* (Gd, Sc)-codoped ZrO2 in the antipolar Pbca structure (6.25% and 6.25% cation substitution, respectively, with compensating vacancies at 3.12% of O sites), no applied stress, one SQS realization with cell contents Zr28Gd2Sc2O62: r²SCAN+rVV10 (remark: not checked against measurements) shortest edge of the pseudocubic cell 5.076 Å, middle edge of the pseudocubic cell 5.117 Å, longest edge of the pseudocubic cell 5.247 Å
* amorphous 2:1:1 indium-gallium-zinc oxide, O atom (bonded to 2 In, 1 Ga and 1 Zn; 3.36 Å from the defect) at interstitial H (charge -1; as H on metal; nearest metals In at 1.8 Å, In at 2.3 Å, Zn at 2.4 Å, Zn at 3.0 Å and Zn at 3.1 Å): HSE06 on r²SCAN geometries (remark: such values missed their lab check; a learned potential made the glass; usually not the lowest form at this charge; the sign means little, as η is near 1) quadrupole coupling C_Q of ¹⁷O -1.43 MHz